Calculated properties

## one Zn atom on free-standing monolayer 1T-SnS2 with two S vacancies, one in each face and as close as they can be
r2SCAN+rVV10 results
remark: this method missed its lab check
E_b at the lowest-energy site, relative to the free atom (positive = bound): 1.10 eV
E_TS − E_free atom for penetration through the sheet: -0.56 eV
E_f at the lowest-energy site (μ_Zn = bulk Zn): 0.59 eV
formation energy of the pass-through transition state, referenced to bulk Zn: 1.13 eV
lowest-energy-site energy with respect to an adatom on the pristine monolayer: 0.08 eV
energy at the top of the pass-through path measured from the adatom state on the pristine monolayer: 0.61 eV

## one K atom on suspended single-layer 1H-MoSe2 with two vertically aligned Se vacancies, one per face
RPBE on r2SCAN+rVV10 geometries results
remark: the same calculation in r2SCAN+rVV10 missed its lab check
E_b at the lowest-energy site, relative to the free atom (positive = bound): 1.92 eV
lowest-energy-site energy with respect to an adatom on the pristine monolayer: -1.06 eV

## Ag [Fm-3m, cubic], substitutional In-Rh pair (both on Ag sites), 108-site supercell, 5.05 Å apart, on lattice sites 5.03 Å apart, sharing 2 host neighbours
r2SCAN meta-GGA results
remark: this method missed its lab check on indium's pairs in Cu and Ag; may not be converged with the k-mesh
E_bind (> 0 attractive, < 0 repulsive): -0.005 eV

## single Sb atom on freestanding pristine monolayer 1T-PtS2
RPBE on r2SCAN+rVV10 geometries results
remark: the same calculation in r2SCAN+rVV10 missed its lab check; may not be converged
E_b at the lowest-energy site, relative to the free atom (positive = bound): 0.27 eV
E_TS − E_free atom for penetration through the sheet: 2.57 eV

## one antimony atom on an unsupported, defect-free monolayer of 1H-MoTe2
r2SCAN+rVV10 results
remark: this method missed its lab check
E_b at the lowest-energy site, relative to the free atom (positive = bound): 0.41 eV
E_TS − E_free atom for penetration through the sheet: 2.47 eV
E_f at the lowest-energy site (μ_Sb = bulk Sb): 2.39 eV
formation energy of the pass-through transition state, referenced to bulk Sb: 5.26 eV

## one Ta atom on free-standing pristine monolayer h-BN
rev-vdW-DF2 on r2SCAN+rVV10 geometries results
remark: the same calculation in r2SCAN+rVV10 missed its lab check
E_b at the lowest-energy site, relative to the free atom (positive = bound): 0.67 eV
E_TS − E_free atom for penetration through the sheet: 2.77 eV

## single V atom on freestanding pristine monolayer 1T-SnS2
HSE06+rVV10 on r2SCAN+rVV10 geometries results
remark: the same calculation in r2SCAN+rVV10 missed its lab check
E_b at the lowest-energy site, relative to the free atom (positive = bound): 6.09 eV
E_TS − E_free atom for penetration through the sheet: -1.59 eV

## Cu [Fm-3m, cubic], substitutional-interstitial Ag-H pair (Ag on the Cu site), 108-site supercell, 2.05 Å apart, sharing 4 host neighbours, H beside 5 Cu
RPBE on rescaled r2SCAN geometries results
remark: not checked against measurements
E_bind (> 0 attractive, < 0 repulsive): -0.087 eV

## Al [Fm-3m, cubic], substitutional Cu-Ti pair (both on Al sites), 108-site supercell
r2SCAN meta-GGA results
remark: this method missed its lab check on indium's pairs in Cu and Ag; may not be converged with the k-mesh
E_bind for the most energetically favourable geometry found (positive if bound): 0.033 eV

## individual Ti atom on free-standing graphene with a pore-6 defect (six atoms of one ring removed), its 6 edge atoms each decorated with a single H
r2SCAN+rVV10 results
remark: this method missed its lab check; a site away from the opening is lower
E_b at the lowest-energy site, relative to the free atom (positive = bound): 1.67 eV
E_f at the lowest-energy site (μ_Ti = bulk Ti): 3.20 eV
lowest-energy-site energy with respect to an adatom on the pristine monolayer: -0.18 eV

## Ru [P63/mmc, hexagonal], interstitial O-O pair, 96-site supercell, 2.48 Å apart, sharing 1 host neighbour, each O beside 4 Ru
r2SCAN meta-GGA results
remark: not checked against measurements; the interaction reaches far, so further shells and periodic images may matter
E_bind (> 0 attractive, < 0 repulsive): 0.071 eV

## one Li atom on a free-standing 1H-MoS2 sheet with an O impurity on one S site of the upper surface
HSE06+rVV10 on r2SCAN+rVV10 geometries results
remark: the same calculation in r2SCAN+rVV10 missed its lab check
E_b at the lowest-energy site, relative to the free atom (positive = bound): 2.37 eV
E_TS − E_free atom for penetration through the sheet: 2.32 eV
lowest-energy-site energy with respect to an adatom on the pristine monolayer: -0.44 eV
energy at the top of the pass-through path measured from the adatom state on the pristine monolayer: 4.24 eV

## one Zr atom on free-standing graphene with a 21.8° tilt boundary of pentagons and heptagons
rev-vdW-DF2 on r2SCAN+rVV10 geometries results
remark: the same calculation in r2SCAN+rVV10 missed its lab check
E_b at the lowest-energy site, relative to the free atom (positive = bound): 3.24 eV
E_TS − E_free atom for penetration through the sheet: 1.74 eV
lowest-energy-site energy with respect to an adatom on the pristine monolayer: -1.09 eV
energy at the top of the pass-through path measured from the adatom state on the pristine monolayer: 3.89 eV

## one Au atom on free-standing monolayer 1T-HfSe2 with one Se vacancy in the upper face
HSE06+rVV10 on r2SCAN+rVV10 geometries results
remark: the same calculation in r2SCAN+rVV10 missed its lab check
E_b at the lowest-energy site, relative to the free atom (positive = bound): 4.53 eV
E_TS − E_free atom for penetration through the sheet: -0.74 eV
lowest-energy-site energy with respect to an adatom on the pristine monolayer: -3.30 eV
energy at the top of the pass-through path measured from the adatom state on the pristine monolayer: 0.50 eV

## one Co atom on free-standing monolayer 1T-SnS2 with two S vacancies, one in each face and as close as they can be
rev-vdW-DF2 on r2SCAN+rVV10 geometries results
remark: the same calculation in r2SCAN+rVV10 missed its lab check
E_b at the lowest-energy site, relative to the free atom (positive = bound): 4.78 eV
E_TS − E_free atom for penetration through the sheet: -2.99 eV
lowest-energy-site energy with respect to an adatom on the pristine monolayer: -0.30 eV
energy at the top of the pass-through path measured from the adatom state on the pristine monolayer: 1.49 eV

## one In atom on substrate-free monolayer 1H-TaS2 with one vacant Ta site
RPBE on rev-vdW-DF2 geometries results
remark: the same calculation in r2SCAN+rVV10 missed its lab check
E_b at the lowest-energy site, relative to the free atom (positive = bound): 3.80 eV
lowest-energy-site energy with respect to an adatom on the pristine monolayer: -1.23 eV

## single Au atom on freestanding pristine monolayer 1T-SnS2
rev-vdW-DF2 on r2SCAN+rVV10 geometries results
remark: the same calculation in r2SCAN+rVV10 missed its lab check
E_b at the lowest-energy site, relative to the free atom (positive = bound): 1.80 eV
E_TS − E_free atom for penetration through the sheet: 0.43 eV

## V on free-standing 1L h-BN with a single-ring hexavacancy
HSE06+rVV10 on r2SCAN+rVV10 geometries results
remark: the same calculation in r2SCAN+rVV10 missed its lab check
E_b at the lowest-energy site, relative to the free atom (positive = bound): 5.48 eV
lowest-energy-site energy with respect to an adatom on the pristine monolayer: -4.93 eV

## one Re atom on free-standing monolayer 1T-SnS2 with two S vacancies, one in each face and as close as they can be
r2SCAN+rVV10 results
remark: this method missed its lab check; a second code binds it more weakly
E_b at the lowest-energy site, relative to the free atom (positive = bound): 6.39 eV

## one Ir atom on free-standing monolayer 1H-MoSe2 with two Se vacancies, one in each face and as close as they can be
rev-vdW-DF2 on r2SCAN+rVV10 geometries results
remark: the same calculation in r2SCAN+rVV10 missed its lab check
E_b at the lowest-energy site, relative to the free atom (positive = bound): 5.71 eV
E_TS − E_free atom for penetration through the sheet: -5.21 eV
lowest-energy-site energy with respect to an adatom on the pristine monolayer: -2.55 eV
energy at the top of the pass-through path measured from the adatom state on the pristine monolayer: -2.05 eV

## lone Pd atom on a free-standing graphene membrane with a divacancy, 4 of its perimeter carbon atoms being replaced by N
rev-vdW-DF2 on r2SCAN+rVV10 geometries results
remark: the same calculation in r2SCAN+rVV10 missed its lab check
E_b at the lowest-energy site, relative to the free atom (positive = bound): 5.92 eV
lowest-energy-site energy with respect to an adatom on the pristine monolayer: -4.62 eV

## lone Ag atom on a free-standing graphene membrane with a divacancy, 4 of its perimeter carbon atoms being replaced by N
HSE06+rVV10 on r2SCAN+rVV10 geometries results
remark: the same calculation in r2SCAN+rVV10 missed its lab check
E_b at the lowest-energy site, relative to the free atom (positive = bound): 2.22 eV
E_TS − E_free atom for penetration through the sheet: -1.92 eV
lowest-energy-site energy with respect to an adatom on the pristine monolayer: -2.04 eV
energy at the top of the pass-through path measured from the adatom state on the pristine monolayer: -1.74 eV

## one Mn atom on free-standing monolayer 1T-HfS2 with two S vacancies, one in each face and as close as they can be
r2SCAN+rVV10 results
remark: this method missed its lab check
E_b at the lowest-energy site, relative to the free atom (positive = bound): 2.94 eV
E_TS − E_free atom for penetration through the sheet: -1.17 eV
E_f at the lowest-energy site (μ_Mn = bulk Mn): 0.52 eV
formation energy of the pass-through transition state, referenced to bulk Mn: 2.28 eV
lowest-energy-site energy with respect to an adatom on the pristine monolayer: -0.62 eV
energy at the top of the pass-through path measured from the adatom state on the pristine monolayer: 1.15 eV

## one Ti atom on a free-standing 1H-MoSe2 sheet with an O impurity on one Se site of the upper surface
r2SCAN+rVV10 results
remark: this method missed its lab check
E_b at the lowest-energy site, relative to the free atom (positive = bound): 3.30 eV
E_TS − E_free atom for penetration through the sheet: -1.62 eV
E_f at the lowest-energy site (μ_Ti = bulk Ti): 1.57 eV
formation energy of the pass-through transition state, referenced to bulk Ti: 3.25 eV
lowest-energy-site energy with respect to an adatom on the pristine monolayer: -1.32 eV
energy at the top of the pass-through path measured from the adatom state on the pristine monolayer: 0.36 eV

## one Bi atom on suspended single-layer 1H-TaS2 with two vertically aligned S vacancies, one per face
RPBE on rev-vdW-DF2 geometries results
remark: the same calculation in r2SCAN+rVV10 missed its lab check
E_b at the lowest-energy site, relative to the free atom (positive = bound): 2.32 eV
E_TS − E_free atom for penetration through the sheet: 0.13 eV
lowest-energy-site energy with respect to an adatom on the pristine monolayer: -0.88 eV
energy at the top of the pass-through path measured from the adatom state on the pristine monolayer: 1.57 eV

## one Bi atom on free-standing monolayer h-BN with a four-atom hole (one N and its three neighbours) whose 6 rim atoms are replaced by O
RPBE on r2SCAN+rVV10 geometries results
remark: the same calculation in r2SCAN+rVV10 missed its lab check
E_b at the lowest-energy site, relative to the free atom (positive = bound): -0.12 eV
E_TS − E_free atom for penetration through the sheet: 3.12 eV
lowest-energy-site energy with respect to an adatom on the pristine monolayer: 0.00 eV
energy at the top of the pass-through path measured from the adatom state on the pristine monolayer: 3.00 eV

## one nickel atom on an unsupported, defect-free monolayer of 1H-TaS2
r2SCAN+rVV10 on rev-vdW-DF2 geometries results
remark: this method missed its lab check; noisy, as this method makes the sheet falsely magnetic
E_b at the lowest-energy site, relative to the free atom (positive = bound): 4.00 eV
E_TS − E_free atom for penetration through the sheet: -1.16 eV

## Ir [Fm-3m, cubic], pair of carbon and hydrogen interstitials, 108-site supercell, 4.70 Å apart, sharing no host neighbours, C beside 6 Ir, H beside 6 Ir
PBEsol on rescaled r2SCAN geometries results
remark: not checked against measurements
E_bind (> 0 attractive, < 0 repulsive): -0.018 eV

## isolated Ir atom on suspended defect-free single-layer 2H-WSe2, strained 6% biaxially in tension
rev-vdW-DF2 on r2SCAN+rVV10 geometries results
remark: the same calculation in r2SCAN+rVV10 missed its lab check
E_b at the lowest-energy site, relative to the free atom (positive = bound): 5.68 eV
E_TS − E_free atom for penetration through the sheet: -4.18 eV

## one In atom on free-standing monolayer 1H-MoSe2 with two Se vacancies, one in each face and as close as they can be
RPBE on r2SCAN+rVV10 geometries results
remark: the same calculation in r2SCAN+rVV10 missed its lab check
E_b at the lowest-energy site, relative to the free atom (positive = bound): 1.62 eV
lowest-energy-site energy with respect to an adatom on the pristine monolayer: -1.14 eV

## one Al atom on a substrate-free GaSe single layer with an isolated Se vacancy in the uppermost Se plane
RPBE on r2SCAN+rVV10 geometries results
remark: the same calculation in r2SCAN+rVV10 missed its lab check; a lower state that displaces an atom of the sheet isn't counted
E_b at the lowest-energy site, relative to the free atom (positive = bound): 1.82 eV
lowest-energy-site energy with respect to an adatom on the pristine monolayer: -1.25 eV

## one Ta atom on suspended single-layer 1H-MoS2 with two vertically aligned S vacancies, one per face
r2SCAN+rVV10 results
remark: this method missed its lab check
E_b at the lowest-energy site, relative to the free atom (positive = bound): 6.48 eV
E_TS − E_free atom for penetration through the sheet: -2.89 eV
E_f at the lowest-energy site (μ_Ta = bulk Ta): 1.83 eV
formation energy of the pass-through transition state, referenced to bulk Ta: 5.41 eV
lowest-energy-site energy with respect to an adatom on the pristine monolayer: -3.36 eV
energy at the top of the pass-through path measured from the adatom state on the pristine monolayer: 0.23 eV